Calculated properties

[r²SCAN+rVV10] Ag2ICl2 (Immm): V/N = 26 A^3/atom
[r²SCAN] MoMnRuAl (No. 216): V/N = 14 A^3/atom
[r²SCAN+rVV10] Rb4Pa3NpS12 (No. 229): V/N = 29 A^3/atom
[r²SCAN] HfTi2Pd4As4 (Pm): V/N = 17 A^3/atom